1. (110) CuNiRu surface (I4mm), thickness t = 5.5 Å: DFT (r2SCAN) calculated band-gap energy 0.0 eV
2. L10 AuAg (P4/mmm): EAM (force field) alloy formation energy referenced to the Fm-3m phases of gold and silver 1.001 meV/atom
3. Y2CH2 (P-3m1), B at the C position, 1 in every 6 substituted: LDA (VWN) density of states within about 0.4 eV of the Fermi energy 0.339 states/eV per atom
4. (11-20) 3R-silver indium oxide surface, thickness t = 8.2 Å: vdW-DF-cx ionization energy 5.1 eV
5. HfZrGe2O8 (P2): DFT-PBE (remark: doubtful: it includes the strain energy of another functional's geometry) ΔH_f -2.4 eV atom⁻¹
6. HgRh2Li4Si (R3m), Ge at the Si position, 1 in every 4 substituted: DFT (LDA) density of states within about 0.4 eV of the Fermi energy 0.384 states/eV per atom
7. AlGa5N6 (P31m): DFT-PBE unit-cell parameter a 5.547 angstrom, c-axis lattice parameter 5.211 angstrom, crystal density 5.497 g/cc, mean nearest-neighbour (NN) spacing 1.940 angstrom, smallest interatomic separation 1.904 angstrom
8. ordered MgGe0.5Si0.5O3 (Cc): SevenNet-l3i5 (machine-learned potential) ΔH_f -2.5 eV atom⁻¹
9. IrCo2 (Immm), (100) surface, 5.1 Å film: DFT-PBE (remark: doubtful) density of states within about 0.2 eV of the Fermi energy 2.397 states/eV per atom
10. Ti2Hf2C3N (R3m), neutral C monovacancy (site 3 of 3), 32-atom simulation cell, with respect to the elemental phases: LAK (remark: doubtful: it includes the strain energy of another functional's geometry) ΔE_f 1.8 eV
11. GeCSi10 (Cm): DFT (LDA) alloy formation enthalpy from the C2/m parent compounds GeSi5 and CSi5 -3.005 meV/atom
12. Al8Cu4Ni2RuIr (Immm): SevenNet-0 (machine-learned potential) ΔH_f -0.5 eV atom⁻¹